Calculated properties

With r²SCAN + SOC, we obtain for rhombohedral Ge1 Sb2 Se4 (R-3m) (remark: The undoped crystal's own electrons and holes change the coefficient by 10 μV/K or more up to 10¹⁹ per cm³ at 600 K and up to 10¹⁹ at 900 K, and the second set's often at heavier doping and lower temperature too. Those values hang on the gap, and on giving electrons and holes the same relaxation time. r2SCAN usually makes a gap too narrow. HSE06 gives these bands a gap of 0.30 eV) an undoped Seebeck coefficient α at 300 K (scattering rate ∝ DOS) of -36 uV/K, an undoped Seebeck coefficient α at 600 K (scattering rate ∝ DOS) of -29 uV/K and an undoped Seebeck coefficient α at 900 K (scattering rate ∝ DOS) of -40 uV/K.

Calculations on n-type carriers in monoclinic Cu1 Sc1 Te2 (C2/m) with HSE06 + SOC yield a peak relaxation-time-normalized power factor at 300 K with S at least 100 μV K⁻¹ in absolute value of 14 ×10¹⁰ W/(m K² s).